First-principles data

At the PBEsol level, cubic CdTe (+2% biaxial strain in the (110) plane, other dimensions held) shows an energy relative to the unstrained structure of 7.668 meV atom⁻¹ and a mean in-plane stress σ∥ (positive = tensile) of 1.723 GPa.
According to EAM (force field), TaPt5 in Cmmm (at 4 GPa) has a lowest zone-centre optic mode frequency (negative when imaginary) of 85.49 cm⁻¹.
According to rVV10, Zr2SnS3Se3 in P3m1 has a lowest zone-centre optic mode frequency (negative when imaginary) of 22.83 cm⁻¹.
According to PBEsol, CdGa in P-6m2, hexagonal has a ρλ product along [001] of 8.020 10⁻¹⁶ Ω m².
According to HSE12s, Y2CuAl in P4/mmm, tetragonal has a lowest zone-centre optic mode frequency (negative when imaginary) of 105.4 cm⁻¹.
According to rMS-RPBEl, GaAl2BN4 in I-42m, tetragonal (at 6 GPa) has a V/N of 9.3 Å³/atom.
At the r²SCAN level, B3PAsSb in P3m1 (-1.5% biaxial strain in the (0001) plane) shows an energy relative to the unstrained structure of 7.369 meV atom⁻¹ and a mean in-plane stress σ∥ (positive = tensile) of -5.509 GPa.
According to PBEsol, PbGeSi4 in Imm2, orthorhombic has an enthalpy of formation of 0.22 eV atom⁻¹.